Calculated properties

* zinc-blende GaP in F4̄3m, cubic, manganese substitutional on gallium (Mn_Ga), net spin 4 μB at charge 0 and 5 μB at charge -1: HSE (remark: such values missed their lab check) structural relaxation energy of the q = 0 state from the atomic positions of the q = -1 state 0.08 eV, Huang–Rhys factor for lattice relaxation after the charge-state change -1 → 0, evaluated in charge state 0 3.9, effective harmonic phonon energy of the q = 0 potential energy curve in the 0/-1 configuration coordinate diagram 17 meV, structural relaxation energy of the q = -1 state from the atomic positions of the q = 0 state 0.10 eV, Huang–Rhys factor for lattice relaxation after the charge-state change 0 → -1, evaluated in charge state -1 4.4, effective harmonic phonon energy of the q = -1 potential energy curve in the 0/-1 configuration coordinate diagram 20 meV
* single Ru atom adsorbed on Ag(111) at a biaxial strain of −3%: r2SCAN+rVV10 adatom–Ag bond length (shortest) at the lowest-barrier diffusion transition state 2.65 Å, elevation above the unadsorbed surface's outermost atom at the activated state of the easiest hop 2.05 Å, Bader charge at the saddle point of the lowest-barrier hop 0.17 e, adatom spin moment magnitude (Hirshfeld) at the lowest-barrier hopping saddle point 2.82 μB
* gas-phase dissociative ionization e⁻ + Ti(NMe2)(OH)2 → Ti(OH)2 + NMe2⁺ (rearranged) + 2 e⁻: r2SCAN-D4//ωB97X-D3(BJ) (remark: not checked against measurements) 0 K thermochemical threshold energy 9.49 eV
* O vacancy with added N near the amorphous HfO₂/amorphous InGa₃Zn₂O₈ interface, 2.0 Å into the amorphous HfO2 from interface 1: r²SCAN (remark: one site in one model; one charge is only metastable; the defect moves or rebonds away from this site; includes a wider rearrangement of the stack; the same calculation in HSE06 missed its lab check) defect level (+4/+3) above EV of a-InGa₃Zn₂O₈ 2.18 eV, defect level (+4/-1) above EV of a-InGa₃Zn₂O₈ 1.84 eV, defect level (+3/+2) above EV of a-InGa₃Zn₂O₈ 2.32 eV